DFT results

rutile GeO2 (P42/mnm), W on Ge's site, charge +1, 1 unpaired electron, no free-carrier scattering, 1e20 defects/cm³, 300 K, relaxation-time approximation / r2SCAN + T-matrix and Boltzmann transport (remark: this method missed its lab check on dopants that give free carriers; the defect's scattering is probably a little low; leaves out scattering by the defect's spin or reorientation) / cut-off frequency below which phonon modes account for 50% of the lattice heat conduction 4.0 THz / mean free path below which phonons carry 50% of the heat 50 nm
amorphous InGaZnO4 (cooled at 3 K/ps), O atom (neighbours Ga at 1.82 Å (which has 4 O), Zn at 1.92 Å (4 O), In at 2.10 Å (4 O); 2.59 Å from the defect) at an O vacancy with one H 2.1 Å away (charge -1; as H on metal; the missing O was bonded to 2 In, 1 Ga and 1 Zn; the metals nearest to the vacant site are In at 1.3 Å, In at 2.1 Å, Ga at 2.3 Å, Zn at 2.7 Å and Ga at 3.4 Å) / HSE06 ΔSCF on r2SCAN geometries (remark: not checked against measurements; a learned potential made the glass; metals trap two of the electrons, and in HSE06 such forms are almost never as stable as charge +1; without the cell's charged background, about 0.2 eV higher per unit of positive charge) / O 1s BE shift vs. mean O BE of the defect-free film -0.36 eV
hydroxyl-terminated wurtzite ZnO(0001) with bridging OH at a surface density of 5.6 nm⁻², N atom (bonded to 3 H, and to Zn of the surface; donating 2 H bonds to O) of intact adsorbed NH3, θ = 0.92 nm⁻² / r2SCAN ΔSCF on r2SCAN+rVV10 geometries (remark: not checked against measurements; the slab has an unscreened polarization field; a bond of the surface opens) / shift in N 1s core ionisation energy relative to nitrogen attached to 3 H in NH₃ gas -2.83 eV / initial-state component of the N 1s binding energy shift with respect to N coordinated by 3 H atoms in gaseous NH₃ -0.49 eV / N 1s BE shift due to final-state effects, referenced to N with 3 bonded H neighbors in NH₃ vapor -2.34 eV
bilayer of BiTeBr (Te-Bi-Br from the bottom) midway between AbC AbC and AbC BcA stacking, site letters run upward through the stack, cations lowercase and anions uppercase / rev-vdW-DF2 (remark: not checked against measurements) / electrostatic potential difference (vacuum above minus vacuum below) -1545.6 mV